- AlH3Cl(a) → AlH2Cl(a) + H(a) on the Ru(0001) facet: r²SCAN+rVV10//rev-vdW-DF2 (remark: the same calculation in rev-vdW-DF2 missed its lab check) transition-state energy relative to the adsorbed reactant 0.09 eV
- the reaction cyclo[CH(O)CHCHCHCH]* → cyclo[CCHCH(O)CHCH]* + H* on Mo(321): optB88-vdW//rev-vdW-DF2 (remark: the same calculation in rev-vdW-DF2 missed its lab check) transition-state energy relative to the adsorbed reactant 0.91 eV